DFT results

| Crystal | Space group | Theory | Remark | top zone-centre optical mode [cm-1] |
|---|---|---|---|---|
| AgCd2InSe4 | Cm | PET-OMAD-S (machine-learned potential) | without LO-TO splitting | 213 |